First-principles data

* ZrTi2AgN [P4/mmm], -1% uniaxial strain along [110]: PET-OMAD-S (machine-learned potential) minimum optical phonon frequency ω_min at the Γ point (imaginary modes negative) 122.5 cm-1
* cubic Y2Rh [Fm-3m]: r²SCAN (remark: doubtful: this method may have relaxed the cell to another structure than the given one) minimum optical phonon frequency ω_min at the Γ point (imaginary modes negative) 111.0 cm-1